DFT results

With rev-vdW-DF2, we obtain for Cs2NaGaP2 (space group Ibam) a ΔHf of -0.52 eV atom⁻¹.

With r2SCAN+U, we obtain for Ni₅MnO₆ (space group P-3m1) a ΔHf of -1.35 eV atom⁻¹.

With r2SCAN+U, we obtain for Na₃MoO₄ (space group Pmn2₁) a ΔHf of -1.96 eV atom⁻¹.

Calculations on Tm₃Pt (space group Pnma) with r2SCAN yield a ΔHf of -0.82 eV atom⁻¹.

Calculations on LiF·H₂O (space group P2) with r2SCAN+rVV10 yield a ΔHf of -1.86 eV atom⁻¹.

With r2SCAN, we obtain for LaMg₂Ga₂ (space group I4/mmm) a ΔHf of -0.52 eV atom⁻¹.

Calculations on BiMgO₂Br (space group P4mm) with optB86b-vdW yield a ΔHf of -1.83 eV atom⁻¹.

With r2SCANh, we obtain for Hf₃TiO₈ (space group Fmm2) a ΔHf of -3.68 eV atom⁻¹.

Calculations on MoMn (space group Pm-3m) with r2SCAN yield a ΔHf of 0.23 eV atom⁻¹.

Calculations on Rb₃Na₂H₅ (space group Immm) with r2SCAN yield a ΔHf of -0.24 eV atom⁻¹.

Calculations on K₂FeH₅ (space group Cm) with r2SCAN yield a ΔHf of -0.14 eV atom⁻¹.

With r2SCAN, we obtain for monoclinic Cu₂SiS₃ (spin-unpolarized) a ΔHf of -0.55 eV atom⁻¹.

Calculations on SrAgGe (space group P63/mmc) (no spin) with r2SCAN yield a ΔHf of -0.45 eV atom⁻¹.

With PBE, we obtain for LaPtI (space group Pnma) a ΔHf of -1.10 eV atom⁻¹.

Calculations on K3AgAu2Bi2 (space group C2/m) with r2SCAN+rVV10 yield a ΔHf of -0.32 eV atom⁻¹.

With r2SCAN+D4, we obtain for HSBr (space group P2₁) a ΔHf of -0.06 eV atom⁻¹.

With PBE, we obtain for BaSn(SO₄)₂ (space group I-4) a ΔHf of -1.73 eV atom⁻¹.

Calculations on HfPtAl (space group Pnma) with PBE yield a ΔHf of -1.00 eV atom⁻¹.

With r2SCAN+U, we obtain for MgNiFeO4 (space group C2/m) a ΔHf of -1.80 eV atom⁻¹.

Calculations on MgThO₃ (space group R3c) with r2SCAN yield a ΔHf of -3.54 eV atom⁻¹.

With r2SCAN+rVV10, we obtain for TeAtI (space group Fmm2) a ΔHf of 0.01 eV atom⁻¹.

Calculations on rhombohedral AgBiSe₂ (space group R-3m) with r2SCAN+rVV10 yield a ΔHf of -0.33 eV atom⁻¹. Experiment gives AgBiSe2 (P-3m1) a formation enthalpy of -94.1 kJ/mol (298 K, EMF).

Calculations on RbTaSe₃ (space group Cmc2₁) with r2SCAN+rVV10 yield a ΔHf of -1.13 eV atom⁻¹.

With r2SCAN+rVV10, we obtain for Zr₂PSe₂ (space group R-3m) a ΔHf of -1.57 eV atom⁻¹.

Calculations on TiPdAs (space group Pnma) with PBE yield a ΔHf of -0.72 eV atom⁻¹.

With r2SCAN+D4, we obtain for P3N5H4Br6 (space group Cm) a ΔHf of -0.38 eV atom⁻¹.

Calculations on alpha′-Ga₂S₃ (space group Cc) with r2SCAN+D4 yield a ΔHf of -0.82 eV atom⁻¹. When Ga2S3 (Cc) is measured, the formation enthalpy is -516.3 kJ/mol, or -1.07 eV/atom (298 K).

With r2SCAN, we obtain for TbRhBi (space group F-43m) a ΔHf of -0.86 eV atom⁻¹.

Calculations on TmOI (space group P4/nmm) with vdW-DF-cx yield a ΔHf of -2.85 eV atom⁻¹.

Calculations on Li2Sr3Zn2P4 (space group P-3m1) with r2SCANh yield a ΔHf of -1.01 eV atom⁻¹.

Calculations on Mn3PtB2 (space group Amm2) with r2SCAN yield a ΔHf of 0.02 eV atom⁻¹.

Calculations on Tl₄MoO₅ (space group R3c) with r2SCAN yield a ΔHf of -1.30 eV atom⁻¹.